DFT results

According to HISS, a vacancy on the oxygen sublattice (VO) in baddeleyite-type HfO2 (3-fold Hf-coordinated O site, mean distance 2.08 Å, total magnetic moment 0 μB for q = +2 and 1 μB for q = +1) (remark: such barriers missed their lab check, and real ones can be far lower) has a classical capture barrier from the configuration-coordinate curves (electron capture at charge +2) of 0.21 eV and a Marcus capture barrier (electron capture at charge +2) of 0.18 eV.
According to HSE, a silver interstitial defect (Ag_i) in β-Si3N4 (space group P63/m, No. 176) (net spin moment: 0 μB for charge +1, 1 μB for charge 0) (remark: from an extrapolated curve; such barriers missed their lab check, and real ones can be far lower) has a classical capture barrier from the configuration-coordinate curves (electron capture at charge +1) of 0.07 eV.